gaseous AlH2(CF3)⁺, doublet, rearranged, cation of: dihydrido(trifluoromethyl)aluminium by ωB97X-D3(BJ) => energy of zero-point vibrations 0.717 eV, lowest harmonic vibrational wavenumber 33 1/cm, highest vibrational frequency in the harmonic approximation 2140 1/cm
AB-type thermal ALD of Mo on Mo(110) (A = MoH2Cp2, B = H2), doses: 10 Pa for 2 s then 100 Pa for 10 s, with 5 s purges by a mean-field microkinetic model on rev-vdW-DF2 (worse than guessing on published processes) (remark: this model missed its lab check; the model has no sink for the precursor's carbon, so any that stays limits growth; no growth of Mo, with solid MoC favoured; that may be false, as this functional puts deposition too far uphill) => net Mo atom uptake per ALD cycle at 200 °C 0.00 atoms/nm², net Mo atom uptake per ALD cycle at 300 °C 0.00 atoms/nm², net Mo atom uptake per ALD cycle at 400 °C 0.0082 atoms/nm²
CH3C(O)2CHC(CH3)O on the (111) surface of nickel by rev-vdW-DF2 (remark: some starts fell apart, so it may be short-lived) => shortest adsorbate-to-substrate C–Ni bond distance 2.04 Å, shortest adsorbate-to-substrate O–Ni bond distance 1.92 Å, max. C-C bond length (adsorbate) 1.56 Å, maximum C–O bond distance in the adsorbate 1.47 Å
Cu2O in Pn-3m, substitutional Mg on the Cu site (Mg_Cu) by r2SCAN with HSE06 band edges + a hydrogenic model with r2SCAN's band mass (remark: spin-orbit coupling matters here, and is left out; this method missed its lab check) => transition level ε(+1/0) measured from the VBM 1.88 eV, transition level ε(+1/0) measured down from the CBM 0.15 eV
gas-phase reaction As(SiMe3)3 → As(SiMe3)2 + SiMe3 by r2SCAN-D4//PBE0-D3(BJ) => bond dissociation enthalpy, ΔH_298 284.9 kJ mol⁻¹
Pca2₁ Hf0.5Zr0.5O2 with 6.25% Cr on cation sites, compensated by vacancies on 1.56% of O sites, fully relaxed, one Hf15Zr15Cr2O63 SQS, uniform shift-across (SA) switching path through Pbcm, O passing through the cation planes by r2SCAN+rVV10 (remark: not checked against measurements) => energy barrier to polarisation reversal, ΔE_b 187.9 meV per formula unit, ΔE(reversed − initial), same dopant site occupancy 28.5 meV per formula unit, P_sp (half the switching charge along c) 73.7 μC cm⁻²
a-InGaZnO (In:Ga:Zn = 1:3:2), Ga atom (neighbours O at 1.86, 1.93, 1.96 and 2.06 Å; H at 1.76 and 2.15 Å; nearest metal Zn at 2.86 Å; 1.76 Å from the defect) at an O vacancy holding two H (charge 0; as two H on metals; the missing O was bonded to 2 In and 1 Ga; nearest metals In at 1.8 Å, Ga at 1.8 Å, In at 2.3 Å, Ga at 3.1 Å and Ga at 3.2 Å) by DFT-r2SCAN (remark: not checked against measurements; a learned potential made the glass; with the core hole its sign may differ) => Ga 1s binding energy shift in the initial-state approximation, relative to the Ga mean in the pristine film 0.68 eV, initial-state contribution to the Ga 1s binding energy shift, referenced to the same atom with no defect present 0.47 eV
bare RuAl(110), C atom (in C14H17Ru; bonded to H and 2 C, and to Ru of the surface) of reacted Ru(EtCp)2 (split into C14H17Ru (on Al and Ru) and H (on Ru)), coverage 1.00 per nm² by r2SCAN ΔSCF on r2SCAN+rVV10 geometries (remark: not checked against measurements; other products may be lower) => C 1s BE shift from Ru(EtCp)2 vapor (reference atom: C bonded to H, 2 C and Ru, with heavy neighbors at 1.43, 1.43 and 2.18 Å), with the work function of the surface before adsorption added -1.33 eV, initial-state part of the C 1s shift (relative to C bonded to H, 2 C and Ru in gaseous Ru(EtCp)2, 1.43, 1.43 and 2.18 Å from its heavy neighbours, after adding the adsorbate-free surface's work function) 1.18 eV, final-state (screening) part of the C 1s shift (relative to C bonded to H, 2 C and Ru in gaseous Ru(EtCp)2, 1.43, 1.43 and 2.18 Å from its heavy neighbours, after adding the adsorbate-free surface's work function) -2.51 eV
amorphous InGaZnO4 (cooled at 270 K/ps), O atom (bonded to 1 In, 1 Ga and 1 Zn; 2.70 Å from the defect) at an O vacancy holding one H (charge +1; as H on metal; the missing O was bonded to 1 In, 1 Ga and 2 Zn; nearest metals Ga at 1.9 Å, Zn at 2.0 Å, In at 2.1 Å, Zn at 2.6 Å and Ga at 3.5 Å) by DFT-r2SCAN (remark: such values missed their lab check; a learned potential made the glass) => ¹⁷O C_Q 4.58 MHz, asymmetry parameter η of the electric field gradient tensor 0.86
gas-phase dissociation SnMe3(dmp) → SnMe3 + dmp, dmp: 3-dimethylaminopropyl by B2GP-PLYP-D3(BJ)//ωB97X-D3(BJ) (remark: not checked against measurements) => dissociation energy at 0 K 2.93 eV
one Na atom on free-standing monolayer 1H-MoS2 with one S vacancy in the top face, under 4% biaxial tensile strain, TS for passing through the sheet by r2SCAN+rVV10 => height relative to the layer mid-plane (negative below) -0.68 Å, atoms-in-molecules (AIM) charge on Na 0.79 e, local magnetic moment on the Na atom from Hirshfeld partitioning 0.01 μB, spin moment of the whole cell (N↑ − N↓) 1 μB, shortest Na–S interatomic distance 2.37 Å, shortest Na–Mo interatomic distance 2.54 Å
gaseous SiMe2(NH2)2 by PBE0-D3(BJ) => r(Si-C) between the central atom and the ligand 1.871 Å, r(Si-N) between the central atom and the ligand 1.721 Å, partial charge on the central Si from IAO population analysis 1.41 e, q_Bader(Si), central atom 3.02 e
bare tungsten(110), reaction [S]* + Si2Cl6 → Cl* + [S]Si(SiCl3)Cl2* at a full inhibitor layer of butanethiol (bound by BuSH → C4H9* + S* + ½ H2; 2.7 per nm²), 1.48 nm² supercell by rev-vdW-DF2//r2SCAN+rVV10 (remark: not checked against measurements; the separated products may be too high) => reaction energy from the separated reactants to the separated products 3.57 eV
Ta3N5 in the amorphous state, reaction Ta-N + H2O → Ta-OH + H-N of one molecule with one Ta-N bond, at one 2.09 Å bond picked as typical, with the attacked Ta bonded to 5 N, and the leaving N to 4 Ta at angles of 97°, 99° and 148° to the bond, at the transition state by r2SCAN+rVV10 (remark: a learned potential made the glass; other bonds change too; the attacked bond doesn't fully break) => QTAIM charge of the attacked Ta center 2.61 e, leaving N Bader charge -1.65 e, Bader charge of the oxygen from the molecule -1.28 e, Bader charge on the transferred H atom 0.54 e
bare Si0.75Ge0.25(001)-2×1 surface, epitaxially strained to silicon (−1.0%), reaction AsH3(g) → AsH2* + H* (dissociative adsorption; AsH2 goes to the Si atom and H to the Ge atom) at the two atoms of one dimer (bare Si and bare Ge), 2.36 nm² surface cell by transition-state theory on RPBE//r2SCAN+rVV10 (remark: r2SCAN+rVV10 missed its lab check on barriers; one random arrangement of the alloy) => log k (base 10, s⁻¹) referenced to the adsorbed state, T = 800 °C 9.7
clean α-MoO3(010), ligand transfer O* + BF3 → O-BF2* + F*, which hands F to a top Mo atom (originally bonded to 6 O), 1.29 nm² surface cell by RPBE//r2SCAN+rVV10 (remark: not checked against measurements; a structure isn't fully relaxed; no saddle was found; the slab may be too thin) => ΔE‡ relative to the adsorbed state 0.84 eV, effective activation energy E_a,eff (largest uphill climb from any state to a later one) 1.07 eV
OSG (SiCOH) with a Si-CH2-Si to Si-O-Si ratio of 1:3 (Si32C16O48H32 cell), one Kr atom by r2SCAN on r2SCAN+rVV10 geometries (remark: not checked against measurements; the glass is a bond-switching model) => median percolation barrier for permeation through 5 glass cells, each measured from the free gas 1.18 eV, overall diffusion barrier along the optimal minimum-energy path (MEP) through the glass, referenced to the lowest-energy site (5-cell median) 1.22 eV
yttrium-doped wurtzite Al0.67Sc0.33N (8.33% of cation sites), (0001) film, 0% biaxial strain, one Al28Sc16Y4N48 SQS by DFT-PBEsol (remark: not checked against measurements) => piezoelectrically stiffened longitudinal sound velocity along the c axis 7.99 km/s
the gas-phase dissociative ionization e⁻ + C5Me5H → C10H15 (SMILES [CH2]C1=C(C)C(C)C(C)=C1C) + H⁺ + 2 e⁻, parent molecule: pentamethylcyclopentadiene by B2GP-PLYP-D3(BJ)//ωB97X-D3(BJ) (remark: this method's mean absolute error is over its lab check's limit) => thermochemical threshold E_th(0 K) 17.19 eV
Al(CH3)I* dissociation into AlI* and CH3* on the Al-terminated θ-CuAl2(001) surface by rev-vdW-DF2 => TS Al···C distance (bond cleavage) 2.50 Å, magnitude of the imaginary vibrational wavenumber at the saddle point, slab kept rigid 57 1/cm, net adsorbate charge at the transition state from Bader analysis -0.71 e, ZPE difference between transition state and initial state -0.02 eV
cubic In2O3, substitutional Hg on the In site (Hg_In), charge -1, on the In site with 6 O at 2.13 to 2.23 Å, atom: O with 3 In at 2.09 to 2.17 Å and 1 Hg at 2.41 Å, 2.4 Å from the defect by DFT-r2SCAN => net Bader charge on O in the ground state -1.24 e, O Bader charge variation ΔQ with respect to the perfect lattice 0.05 e
methylated a-SiO2 representing SiOCH, with surface densities of 2.8 nm⁻² for Si-CH3 and 1.4 nm⁻² for OH, reaction acetone → C3H6O(CH3)* (in which the surface's Si-C bond parts, with what it took from the surface in brackets), 1.45 nm² supercell by r2SCAN+rVV10 (remark: one patch of a glass that a learned potential made; the slab may have a lower form) => d_TS(O–Si) of the bond formed in the reaction 1.82 Å, C-C separation at the saddle point (bond formed in the reaction) 2.08 Å, Si–C separation at the saddle point for the bond that breaks 2.16 Å, TS imaginary frequency (lower bound) 756 1/cm
reaction Mo(N(CH3)2)4* + H* → Mo(N(CH3)2)3* + HN(CH3)2* on Si-terminated tetragonal MoSi2(112) by harmonic transition-state theory on r2SCAN+rVV10//rev-vdW-DF2 (remark: the same calculation in rev-vdW-DF2 missed its lab check on barriers; the path may rise further; only an estimate, as no saddle converged) => log10 of the forward rate constant in site⁻¹ s⁻¹ at 200 °C and unit coverages 2.4, log10 of the forward rate constant in site⁻¹ s⁻¹ at 300 °C and unit coverages 3.8, log10 of the forward rate constant in site⁻¹ s⁻¹ at 400 °C and unit coverages 4.8, log10 of the reverse reaction rate per site in s⁻¹ at unit coverages and 300 °C -24.9
amorphous HfO2 with 6.7 OH/nm², reaction O-H* + HfCp(NMe2)3 → O-Hf(C5H5)(NMe2)2* + HNMe2 (HfCp(NMe2)3 = (cyclopentadienyl)tris(dimethylamido)hafnium) at a full inhibitor layer of ethanol (bound by EtOH + OH* → C2H5O* + H2O; 5.9 per nm²), less one molecule per cell,, 1.19 nm² surface unit cell, gas-phase pressure of 10 Pa by transition-state theory on r2SCAN+rVV10 (remark: not checked against measurements; one patch of a glass that a learned potential made; with estimated vibrations) => Arrhenius activation energy E_a with the adsorbed state as initial state, T = 250 °C 2.09 eV, log10 A (s⁻¹), reaction from the adsorbed state, 250 °C 8.1, log10(k/s⁻¹) from the adsorbed state at 250 °C -12.1, log10 of the reaction probability at 250 °C -25.2